First-principles data

We ran r2SCAN+SOC on Fr2PtH4 (I4/mmm, #139) and found that its electronic band gap at the r2SCAN+SOC level is 2.27 eV. We ran r2SCAN+SOC on kilchoanite (Ca3Si2O7) and found that its electronic band gap at the r2SCAN+SOC level is 5.35 eV. When TlLaZnSe3 (Cmcm, #63) is calculated with r2SCAN+SOC, the electronic band gap at the r2SCAN+SOC level is 2.09 eV. When antifluorite Ca2Ge is calculated with r2SCAN+SOC, the electronic band gap at the r2SCAN+SOC level is 0.80 eV. When RbAg2YCl6 (R3, #146) is calculated with r2SCAN+SOC, the electronic band gap at the r2SCAN+SOC level is 2.96 eV. We ran r2SCAN+SOC on AgPtScO4 (Imma, #74) and found that its electronic band gap at the r2SCAN+SOC level is 1.34 eV. When InAlSeS2 (Cmc21, #36) is calculated with r2SCAN+SOC, the electronic band gap at the r2SCAN+SOC level is 2.11 eV. Experiment gives LiNbO3 (R3c) a band gap of 4.0 eV (approximate). When LiNbO3 (Pbcm, #57) is calculated with r2SCAN+SOC, the electronic band gap at the r2SCAN+SOC level is 3.32 eV.